Calculated properties

At the DFT (r2SCAN) level, the (10-10) surface plane of silver trifluoride (P6122, No. 178) shows a valence band maximum below the vacuum level of 9.58 eV.

At the DFT (r2SCAN) level, the (001) surface of GeS2 (P42/nmc) shows a valence band maximum below the vacuum level of 5.96 eV.

At the DFT (r2SCAN) level, the (130) surface plane of BaCuScS3 (Cmcm, No. 63) shows a valence band maximum below the vacuum level of 4.03 eV.

At the DFT (r2SCAN) level, the (100) surface plane of post-aragonite barium carbonate shows a valence band maximum below the vacuum level of 4.66 eV.

According to DFT (r2SCAN), the (100) surface plane of MgZn3O4 (I4/mmm, No. 139) has a valence band maximum below the vacuum level of 4.94 eV.

According to DFT (r2SCAN), the (110) surface plane of NaGeRuO5 (C2/c, No. 15) has a valence band maximum below the vacuum level of 5.66 eV.

According to DFT (r2SCAN), the (10-1) surface of AlPO4 (P21/c) has a valence band maximum below the vacuum level of 8.56 eV.

At the r2SCAN+U level, the (100) surface of Ni2SiO4 (Fd-3m) shows a valence band maximum below the vacuum level of 6.82 eV.